Computed values

Crystal	Space group	Case	Method	Remark	Result
Rh2O3(II)-type Ga$_{2}$O$_{3}$	-	Mg dopant on a Ga site ($\mathrm{Mg_{Ga}}$)	r2SCAN with HSE06 band edges	further charges may be stable	number of unpaired electrons in the +1 charge state 0.00; number of unpaired electrons in the 0 charge state 1; number of unpaired electrons in the -1 charge state 0.00
α-PbO	P4/nmm	vanadium dopant on a Pb site	r2SCAN+rVV10 with HSE06 band edges	further charges may be stable	ZPL (e⁻ capture at q = +2) 1.07 eV; structural relaxation energy after a defect of charge +2 captures an electron 0.71 eV; mean phonon energy of the q → q − 1 electron-capture transition with q = +2 52 meV; lower limit on the Huang–Rhys factor for electron capture by a center of charge +2 13.8; classical activation energy for non-radiative electron capture by a centre of charge +2 0.04 eV
LaAg$_{3}$P$_{2}$S$_{8}$	C2/c	Ag vacancy defect ($\mathrm{Vac_{Ag}}$), site 8f at 0.15 0.11 0.77, in the growth that favours it most	r2SCAN with HSE06 band edges	further charges may be stable	E$_{form}$ (E$_{F}$ at midgap) -0.44 eV
BaZr(BO3)2	R-3	Er on Ba's site, in the growth that favours it most	r2SCAN with HSE06 band edges	-	formation energy (charge +1, Fermi level at VBM) -1.83 eV; formation energy (charge 0, Fermi level at VBM) 2.91 eV; formation energy (charge -1, Fermi level at VBM) 8.36 eV
La$_{5}$Sn$_{3}$O(001) slab	I4/mcm	terminated by half a plane of SnO over 2 La	r2SCAN meta-GGA	-	electron work function 3.41 eV
bcc Ta	-	dilute-limit Ga incorporation	r2SCAN meta-GGA	it replaces Ta	ΔH$_{sol}$ (elemental solute reference) -0.33 eV; enthalpy of solution at saturation 0.59 eV; volume difference relative to the pure host -2.9 Å³ per solute atom; strongest solute–vacancy binding energy among neighboring sites 0.50 eV
SbO$_{2}$F	Cc	S dopant on a F site ($\mathrm{S_{F}}$)	r2SCAN with HSE06 band edges	further charges may be stable	emission FWHM at 300 K for hole capture in charge state -1 0.59 eV
beta-BeO	-	C dopant on an O site ($\mathrm{C_{O}}$), in the growth that favours it most	r2SCAN with HSE06 band edges	-	E$_{form}$ (E$_{F}$ at midgap) 4.80 eV